- LuScInF7 in #38: DFT (PBEsol) E_f -3.50 eV atom⁻¹
- SnH4 in C2/c, at 3 GPa: HSE06+D3 (remark: without LO-TO splitting) highest-frequency Γ mode without LO–TO splitting 1980 cm⁻¹
- Bi4As2Se3 in #164, [1-100] axis strained uniaxially by -1%: rVV10 volume 29.2 A^3/atom
- ScPt2Ag in #139, constrained to the ScPt2Zn lattice: rev-vdW-DF2 density of electronic states g(E) within roughly 0.2 eV on either side of the Fermi level 0.317 states/eV per atom, mean Fermi speed 6.324 10⁵ m/s
- CsKPdH2 in #107: r2SCAN meta-GGA harmonic mean of the directional hole effective masses 1.738 m_e
- FeRh2In in #225: DFT-LDA magnetic moment per atom 1.02 μB per atom
- thallium(I) orthovanadate in #44, [100] axis strained uniaxially by +0.75%: HSE06 hybrid DFT calculated smallest valence-to-conduction band gap at the same k-point 3.590 eV
- cesium dibromoiodate(I) in #166: AM05 E_f -1.35 eV atom⁻¹
- PdNi2Ge4 in R-3m: DFT (PBEsol) lowest optical phonon frequency at Γ (imaginary shown as negative) 81.34 cm⁻¹
- V3Te in #223: PBEsol+DMFT largest lasting magnetic moment of any d shell in the paramagnetic regime 0.164 Bohr magnetons, maximum short-time (τ = 0) d-shell moment 1.902 Bohr magnetons, quasi-particle mass in units of the bare band mass 1.289
- Ta8CuRuRh2 in #139: DFT (PBEsol) E_f -0.13 eV atom⁻¹
- CrB-type strontium monosilicide: DFT (PBEsol) transverse elastic wave velocity in the polycrystal 3.025 km/s, Debye temperature (elastic) 333.0 K
- Ca2Pd3Ga in #166: WC E_f -0.82 eV atom⁻¹
- Zr4Si4SeS3 in #107: SCAN+rVV10 E_f -1.33 eV atom⁻¹
- YGaN2 in #115: DFT-LDA c13 129.0 GPa, c33 183.8 GPa, c44 23.46 GPa, Poisson's ratio from the Hill-averaged bulk and shear moduli 0.399, polycrystalline longitudinal sound velocity 5.874 km/s, transverse elastic wave velocity in the polycrystal 2.407 km/s
- ZnS in R3m, on the lattice of ZnSe: vdW-DF3-opt2 calculated E_g 1.40 eV; vs experimental value: unstrained ZnS (phase not stated): band gap = 3.67 eV